{"formula": "Al8Fe4Lu", "sg": "I4/mmm, tetragonal", "case": "neutral vacant Al site (Va_Al) (14-fold site), cell size N_atoms = 26", "xc": "DFT-r2SCAN", "remark": "doubtful", "net magnetic moment of the simulation cell (spin only) [μB]": 14.58}
{"formula": "Ti2SiAs3", "sg": "P-4m2, tetragonal", "case": "neutral vacant As site (Va_As) (8-fold site), cell size N_atoms = 48", "xc": "DFT-HSE06", "electronic density of states near the Fermi level (within about 0.4 eV) [states/eV per atom]": 0.275}